{"compound": "US₂O₉", "space_group": "P1̄", "system": "N-for-O substitution (NO) (site 1 of 9), on 1 of 18 sublattice sites", "method": "DFT-r2SCAN", "remark": "doubtful", "calculated largest gap near EF [eV]": 1.474}
{"compound": "BeAg₂SnS₄", "space_group": "I4̄", "system": "(100) facet, d_slab = 5.6 Å", "method": "DFT-r2SCAN", "electron affinity [eV]": 3.50}
{"compound": "VSnS₄", "space_group": "P2₁/c", "system": "(001) facet, d_slab = 9.3 Å", "method": "DFT-PBEsol", "avg. NN distance rNN [Å]": 2.261, "film thickness (nucleus to nucleus) [Å]": 9.133, "smallest interatomic separation [Å]": 2.076}
{"compound": "Mg₂PtAg₃O₆", "system": "(010) film, ~14 Å slab cut parallel to {11-20} of the hexagonal parent structure, with Ca occupying the outermost Mg sites", "method": "DFT-r2SCAN", "work function Φ [eV]": 3.74}
{"compound": "ordered Al₀.₅Ga₀.₅PS₃Se", "space_group": "P1", "method": "WC", "remark": "doubtful: it includes the strain energy of another functional's geometry", "alloy formation enthalpy from the P1 parent compounds AlPS₃Se and GaPS₃Se [meV/atom]": 0.123}
{"compound": "SnPt₃S₄Se₄", "space_group": "P3̄m1", "system": "Cl-for-Se substitution (ClSe) (next to 3 Pt), 6.25% Cl-doped", "method": "MGGAC", "calculated largest gap near EF [eV]": 0.688, "calculated energy gap between occupied and unoccupied states [eV]": 0.000}
{"compound": "K2MgH4", "space_group": "I4/mmm", "system": "(100) surface, 10.0 Å film", "method": "HSE12s", "valence band maximum below the vacuum level [eV]": 4.24}
{"compound": "ZrPdIn₂", "space_group": "Cmcm", "system": "(001) facet, d_slab = 3.5 Å", "method": "DFT-PBEsol", "electronic DOS in a window of about ±0.2 eV centered on the Fermi energy [states/eV per atom]": 1.666}
{"compound": "BaIr₂Sn₂", "space_group": "Fddd", "method": "DFT-HSE06", "electronic DOS in a window of about ±0.2 eV centered on the Fermi energy [states/eV per atom]": 0.450}
{"compound": "MnZnFe4O8", "space_group": "F-43m", "method": "DFT (LDA)", "electronic DOS in a window of about ±0.4 eV centered on the Fermi energy [states/eV per atom]": 0.953, "degree of spin polarisation around EF [%]": -63.96, "maximum site-projected spin moment [μ_B]": 3.954}
{"compound": "TeS", "space_group": "P2₁2₁2₁", "system": "neutral S antisite on the Te site (STe) (site 1 of 2), supercell size: 32 atoms, chemical potential limit: S-rich", "method": "r2SCAN+D3(BJ)", "energy of formation [eV]": 0.03}
{"compound": "HgGeSe", "space_group": "Pmn2₁", "method": "DFT-PBEsol", "atomic volume [Å^3/atom]": 24.7}
{"compound": "In3Al2NP4", "space_group": "Cm", "system": "(010) surface, 7.8 Å film", "method": "DFT-PBEsol", "valence band maximum below the vacuum level [eV]": 5.51}
{"compound": "Mn3GaVSe8", "space_group": "R3m", "system": "neutral Se vacancy (next to 1 Ga, 2 Mn and 1 V), 26-atom cell", "method": "DFT-r2SCAN", "electronic DOS in a window of about ±0.4 eV centered on the Fermi energy [states/eV per atom]": 0.344, "degree of spin polarisation around EF [%]": 98.65, "total magnetic moment per cell [μ_B]": 26, "maximum site-projected spin moment [μ_B]": 3.999}
{"compound": "Ba2In3Bi2", "space_group": "C2/m", "method": "DFT-r2SCAN", "electronic DOS in a window of about ±0.2 eV centered on the Fermi energy [states/eV per atom]": 0.429}
{"compound": "Pt₂Cu₃", "space_group": "Pm", "system": "neutral interstitial N (Nᵢ), 30-atom supercell", "method": "r2SCAN+SOC", "electronic DOS in a window of about ±0.4 eV centered on the Fermi energy [states/eV per atom]": 0.519}
{"compound": "CaMgY₂", "space_group": "P4/mmm", "method": "DFT-PBEsol", "lowest zone-center optical phonon frequency (negative if imaginary) [1/cm]": 103.8}
{"compound": "Mo₂VReTe₈", "space_group": "Imm2", "method": "rev-vdW-DF2", "ΔEf [eV per atom]": -0.21}
{"compound": "KZnB₃O₆", "space_group": "P1̄", "method": "vdW-DF", "calculated largest gap near EF [eV]": 4.662, "calculated energy gap between occupied and unoccupied states [eV]": 4.662}
{"compound": "Mg2Rh3In", "space_group": "P4/mmm", "system": "(110) surface, 6.6 Å film", "method": "DFT-HSE06", "electronic DOS in a window of about ±0.2 eV centered on the Fermi energy [states/eV per atom]": 0.387}
{"compound": "Na3LuCl6", "space_group": "R3", "system": "neutral Cl vacancy (site 1 of 2), 30-atom cell", "method": "TASK", "total magnetic moment per cell [μ_B]": 1, "maximum site-projected spin moment [μ_B]": 0.203}
{"compound": "ZnInGaSe₃Te", "space_group": "P1", "method": "PBEsol+D3(BJ)", "calculated largest gap near EF [eV]": 1.001, "calculated energy gap between occupied and unoccupied states [eV]": 1.001}
{"compound": "Ta₂NbMoSe₈", "space_group": "P6̄m2", "system": "vanadium-for-Nb substitution, on 1 of 4 sublattice sites", "method": "HSE12", "total magnetic moment per cell [μ_B]": 2.037, "maximum site-projected spin moment [μ_B]": 1.862}
{"compound": "Ti₃Ni₄", "space_group": "R3̄", "system": "Pt-for-Ti substitution (PtTi), on 1 of 12 sublattice sites", "method": "DFT-r2SCAN", "length of lattice vector a [Å]": 11.15, "length of lattice vector c [Å]": 5.010, "mean distance between the dopant and its 10 nearest neighbours [Å]": 2.673, "per-atom volume change ΔV/V0 [%]": -0.594}
{"compound": "Hf₂ZrFe₉", "space_group": "R3̄m", "system": "Nb-for-Zr substitution (NbZr), on 1 of 4 sublattice sites", "method": "r2SCAN+rVV10", "electronic DOS in a window of about ±0.4 eV centered on the Fermi energy [states/eV per atom]": 0.513, "degree of spin polarisation around EF [%]": -15.50, "total magnetic moment per cell [μ_B]": 72.13, "maximum site-projected spin moment [μ_B]": 2.600}
{"compound": "aluminum orthovanadate (AlVO₄)", "space_group": "P2/c", "method": "B3LYP", "calculated largest gap near EF [eV]": 3.290, "calculated energy gap between occupied and unoccupied states [eV]": 3.290}
{"compound": "Ta₂Nb₅", "space_group": "I4/mmm", "system": "neutral Nb vacancy (VNb) (site 1 of 3), supercell size: 35 atoms, chemical potential limit: Nb-rich", "method": "r2SCAN+SOC", "energy of formation [eV]": 3.00}
{"compound": "K2MnGeF6", "space_group": "R-3", "system": "Al substituting for Ge, 1 in 4", "method": "CAM-B3LYP", "calculated largest gap near EF [eV]": 4.390, "maximum site-projected spin moment [μ_B]": 4.431}
{"compound": "NiBiAsO5", "space_group": "P-1", "system": "Co substituting for Ni, 1 in 4", "method": "DFT-HSE06", "calculated largest gap near EF [eV]": 3.972, "calculated energy gap between occupied and unoccupied states [eV]": 3.972, "total magnetic moment per cell [μ_B]": 9, "maximum site-projected spin moment [μ_B]": 2.693}
{"compound": "beta-ZrSi", "space_group": "Cmcm", "system": "In substituting for Si, 1 in 12", "method": "SevenNet-l3i5 (machine-learned potential)", "substitution energy [eV]": 1.62}
{"compound": "ordered Sr₀.₈Ca₀.₂O", "space_group": "I4/m", "system": "(001) facet, d_slab = 7.6 Å", "method": "DFT-HSE06", "calculated direct band gap [eV]": 3.562}
{"compound": "ZrVTe₄", "system": "Br-for-Te substitution (Br_Te) (next to 1 V and 2 Zr) in a sheet, on 1 of 24 sublattice sites", "method": "DFT-PBEsol", "length of lattice vector a [Å]": 3.721, "unit-cell edge length b [Å]": 6.418, "vertical distance between the top and bottom atoms [Å]": 3.715, "mean distance between the dopant and its 3 nearest neighbours [Å]": 2.704, "change in the in-plane area per atom [%]": 0.558}